Computed values

We ran rev-vdW-DF2 on the band of the W-F stretch of F bonded to W (the 2nd highest in wavenumber of 3 such; one mode per cell) at the reacting site before the step O-WF5* + H2O → O-WF4(OH)* + HF (earlier: WF6 binds at O-H and loses F as HF) on amorphous InGaZnO4 with 6.9 OH/nm² (1.2 nm² surface cell) (remark: such values missed their lab check in r2SCAN+rVV10; one small patch, and a learned potential made the glass) and found that its ω_harm is 598 cm-1.
We ran r2SCAN on Y/Ta co-doped orthorhombic Pbcn HfO2 with 6.25% Y and 6.25% Ta on the cation sites (in-plane cell vectors of the polar phase's (001) plane scaled by -2% biaxial strain, own orientation of lowest energy, one special quasi-random Hf28Y2Ta2O64 cell) (remark: not checked against measurements) and found that its computed bandgap (counting any defect levels) is 4.79 eV.